First-principles data

formula  symmetry  theory  result
NbMn  Pm-3m, cubic  r2SCAN  computed band gap 0.00 eV
HfNiSi  P4/nmm  PET-OMat-S (machine-learned potential)  volume 14.9 Å³ per atom
Ti<sub>3</sub>Zn  P6<sub>3</sub>/mmc, hexagonal  HSE12s  volume 16.3 Å³ per atom
CdMg3Se4  R-3m  mBEEF  volume 21.1 Å³ per atom
IrPt  Pmma, orthorhombic  PBEsol+SOC  density of states within about 0.2 eV of the Fermi level 1.507 states/eV per atom
Ru<sub>3</sub>AgCu<sub>2</sub>  P4/mmm, tetragonal  HISS+SOC  density of states within about 0.2 eV of the Fermi level 0.776 states/eV per atom
TiOsIn<sub>2</sub>  F-43m, cubic  CAM-B3LYP  volume 17.2 Å³ per atom
Ba<sub>2</sub>Au<sub>2</sub>Sn  Immm, orthorhombic  r2SCAN  longest distance from Ba to its first shell of neighbours 4.173 Å